Simulation summary

Within PET-OMAD-S+D3(BJ) (machine-learned potential), BiSb₅Se₃Te₆ in Cm is found to have an isotropic shear modulus μ (Hill approximation) of 20.55 GPa and a Hill-averaged Young's modulus of 53.79 GPa. Fe₃NiSb₇As in Pm was studied in PET-OMat-S (machine-learned potential), where its isotropic shear modulus μ (Hill approximation) equals 49.10 GPa, its Hill-averaged Young's modulus equals 124.3 GPa, its highest Γ-point phonon frequency of the simulation cell equals 275.5 cm-1, its formation energy referenced to the P2/m phases of Fe₃NiSb₈ and Fe₃NiAs₈ equals 17.90 meV atom⁻¹, its isotropic Poisson ratio (VRH) equals 0.266 and its longitudinal wave velocity of the polycrystalline aggregate equals 4.400 km s⁻¹.